DFT results

DFT (LDA) run on 2H-MoTe2 [P63/mmc] finished: harmonic mean of the directional hole effective masses = 1.530 m_e
DFT-PBE run on baddeleyite-type NbNO [P21/c], (001) surface, 7.7 Å film finished: nearest-neighbor distance averaged over all atoms = 1.907 angstrom, slab thickness d between the centres of the outermost atoms = 7.294 angstrom, minimum nearest-neighbour distance = 1.845 angstrom
DFT-PBEsol run on β-Si3N4, (0001)-oriented surface, 7.3 Å film (remark: doubtful: it includes the strain energy of another functional's geometry) finished: γ_surf = 2.90 J m⁻² [expt.: Si3N4 (phase not stated): mean surface energy 1.8 J/m² (clean powder surface)]
DFT-PBE run on stishovite (SiO2), (001)-oriented surface, 16.2 Å film finished: ionization potential = 6.67 eV [expt.: SiO2 (amorphous): ionisation energy 9.4 eV]